Simulation summary

* TiN (Fm-3m), biaxial tension, ε$_{xx}$ = ε$_{yy}$, σ$_{zz}$ = 0, z ⊥ (111): r2SCAN meta-GGA (remark: past the first instability in r2SCAN) length of the most stretched Ti–N bond at 10% biaxial strain 2.222 Å, length of the most stretched Ti–N bond at 12% biaxial strain 2.244 Å, length of the most stretched Ti–N bond at 14% biaxial strain 2.266 Å, length of the most stretched Ti–N bond at 16% biaxial strain 2.287 Å, length of the most stretched Ti–N bond at 18% biaxial strain 2.305 Å, length of the most stretched Ti–N bond at 19% biaxial strain 2.312 Å